| Compound | Space group | System | Functional | Remark | Surface energy [J/m2] |
|---|---|---|---|---|---|
| PbCdSe2 | Pmn21 | (100) surface, 4.0 Å film | PET-OMat-S (machine-learned potential) | - | 0.2 |
| Ga₂AlSb₃ (112̄0) surface | P3m1 | 4.4 Å thick film | PET-MAD-S 1.6 (machine-learned potential) | - | 0.5 |
| TiNbRu₄Al₂ (101̄0) surface | R3̄m | 6.2 Å thick film | WC | doubtful: it includes the strain energy of another functional's geometry | 3.1 |
| MgZnTe2 | R3m | (11-20) surface, 6.6 Å film | PET-OMat-S (machine-learned potential) | - | 0.3 |